Simulation summary

r2SCAN meta-GGA predicts that OsAc₆O₁₂ (space group R3̄) has a magnitude of the Os spin magnetic moment with spin-orbit coupling of 0.86 μB and a total spin mag. moment incl. SO coupling of 1.90 μB per formula unit.
r2SCAN meta-GGA predicts that PdIrNb (space group Cmcm) has an ε_2 at 3 eV excluding the intraband (Drude) term of 31 and an ε_2 at 5 eV excluding the intraband (Drude) term of 12.
r2SCAN meta-GGA gives Al₈Pd₄Ca (space group I4/mmm) an average net Bader charge per Ca atom of 1.34 e, an average net Bader charge per Pd atom of -2.36 e and an average net Bader charge per Al atom of 1.01 e.
HSE06 hybrid DFT gives RhPdBa₂O₆ (space group C2/m) a highest Rh on-site moment magnitude within atom-centered spheres of 0.96 μB and a highest O on-site moment magnitude within atom-centered spheres of 0.14 μB.
r2SCAN meta-GGA predicts that CaAg2RuF8 (space group P2/m) has a theoretical smallest direct band-gap energy E_g,dir of 0.82 eV.
r2SCAN meta-GGA predicts that the Mössbauer signal from 99Ru nuclei in RuHf₆Si₂ (space group P6̄2m) has a Ru isomer shift δ (vs. Ru metal) of 0.30 mm/s, a Ru Mössbauer quadrupole coupling constant e²qQ of 1.30 mm/s, an electric field gradient V_zz at Ru of 16.8 ×10²¹ V/m² and a Ru quadrupolar asymmetry parameter η_Q of 0.00.
r2SCAN+U predicts that BaMn₃C₄O₁₂ (space group R32) has a Mn NQCC (absolute value) of 9.75 MHz and a highest nuclear quadrupole resonance frequency of manganese of 2.91 MHz.
r2SCAN meta-GGA predicts that the Mössbauer signal from 119Sn nuclei in Sn₂Ni₄Sc₃ (space group P3̄m1) has a Sn isomer shift relative to CaSnO₃ or SnO₂ of 1.36 mm/s, a quadrupole splitting ΔE_Q of Sn of 0.37 mm/s, an electric field gradient V_zz at Sn of -4.48 ×10²¹ V/m² and a Sn quadrupolar asymmetry parameter η_Q of 0.00.
r2SCAN+U predicts that Rb2Mn(SO4)2·6H2O (space group P21/c) has a C11 of 36.8 GPa, a C12 of 20.5 GPa, a C13 of 20.8 GPa, a C22 of 42.1 GPa, a C23 of 14.7 GPa and a C33 of 38.3 GPa.
r2SCAN meta-GGA predicts that ZnRh₂V (space group Fm3̄m) has an ε_2 at 0.5 eV excluding the intraband (Drude) term of 73, an ε_2 at 0.75 eV excluding the intraband (Drude) term of 47, an ε_2 at 1 eV excluding the intraband (Drude) term of 28, an ε_2 at 1.25 eV excluding the intraband (Drude) term of 28, an ε_2 at 1.5 eV excluding the intraband (Drude) term of 29 and an ε_2 at 2 eV excluding the intraband (Drude) term of 27.
r2SCAN+rVV10 gives VBa₂Se₄ (space group P2₁/m) a mean atomic volume of 30.1 Å^3/atom.
r2SCAN meta-GGA predicts that Sr5Ca2 (space group C2/m) has a Sr 4d PDOS at E_F (states/eV/Sr atom) of 0.73 and a Ca 3d PDOS at E_F (states/eV/Ca atom) of 0.45.
r2SCAN meta-GGA predicts that Pt₄Ca₃Sr (space group P4/mmm) has a bulk elastic modulus of 74 GPa.
r2SCAN+rVV10 gives C₁₈H₁₈N₂O (space group P1̄) a density of states effective mass for electrons of 4.7 m0, an effective density of states for electrons at room temperature of 2.6e+20 cm^-3, a spacing of the two lowest CBs of 0.15 eV, a hole effective mass of 8.6 m0, a density-of-states mass m_d* for holes of 9.3 m0 and an effective DOS N_v (T = 300 K) of 7.1e+20 cm^-3.
GW (G0W0@r2SCAN) predicts that Au₂S (space group Pn3̄m) has a theoretical smallest direct band-gap energy E_g,dir of 3.32 eV, a quasiparticle renormalization factor Z at the VBM of 0.77, a spectral weight of the quasiparticle peak at the CBM of 0.82, a theoretical band gap including spin-orbit coupling of 2.88 eV and a theoretical minimum direct band gap with spin-orbit coupling of 2.88 eV.
r2SCAN meta-GGA predicts that TaWAl2 (space group Pm) has an intraband plasma frequency of 4.73 eV, an rms electron group velocity at E_F of 6.18 ×10⁵ m/s, a ρ·λ of 14.2 ×10⁻¹⁶ Ω m², a smallest intraband plasma frequency of 4.39 eV, a maximum plasma energy ħω_p of 5.25 eV and a ρλ product along the best axis of 11.9 ×10⁻¹⁶ Ω m².